Compound; Symmetry; System; Theory; Result
In2PAs(11-20) surface; R3m; film thickness 8.6 Å; PW91; ionization potential 5.11 eV
Cd5SSe2Te2; R3m; -; PET-MAD-S 1.6 (machine-learned potential); ΔHf -0.67 eV/atom